compound & space group & system & method & hole mass (harmonic mean over directions) [m_e] \\
\hline
rhombohedral HfPt$_2$S$_6$ & R$\bar{3}$ & two-dimensional structure, 3 ML & rVV10 & 0.860 \\